AlN, Ga–Li defect pair (Ga_Al–Li_Al), charge -1, spin 1/2, about Cs symmetry, nucleus: N with 3 Al at 1.82 to 1.85 Å and 1 Li at 1.95 Å, 3.31 Å from the atom with the most spin, mean of 2 alike by DD-PBE0 on HSE06 geometries (remark: the sign means little, as η is near 1) → ¹⁴N quadrupole coupling constant e²qQ/h -0.57 MHz
BN (F-43m), Mn on B's site, charge 0, spin 2, about D2d symmetry, nucleus: N with 4 B at 1.54 to 1.57 Å, 3.99 Å from the atom with the most spin, mean of 4 alike by r²SCAN on HSE06 geometries (remark: the ground state is unsure) → ¹⁴N quadrupole coupling constant e²qQ/h -0.46 MHz, atomic spin population (Voronoi partitioning) 0.010 electrons